Computed values

1. Ca7Zr4VO16 (Cm): DFT-r2SCAN (remark: the magnetic order is undecided) largest atomic moment 2.22 μB, magnetisation 0.10 T, lead of parallel spins over the best other order -1 meV per magnetic atom